- InGaZnO4 in the amorphous phase, O atom (neighbours Zn at 2.02 Å (which has 3 O), Zn at 2.03 Å (4 O), In at 2.16 Å (6 O), In at 2.17 Å (6 O); 2.52 Å from the defect) at an O vacancy (charge 0; the missing O was bonded to 1 Ga and 2 Zn; nearest metals Ga at 1.5 Å, Zn at 1.5 Å, Zn at 2.2 Å, Ga at 3.2 Å and Ga at 3.6 Å), broadening width 1 eV, energies corrected to reproduce the experimental peak in ZnO: r2SCAN with a full core hole (remark: not checked against measurements; a learned potential made the glass) σ_peak (O K-edge absorption, 1st of 2 peaks) 1.10 Mb, oxygen K-edge photoabsorption cross section at peak 2 of 2 0.74 Mb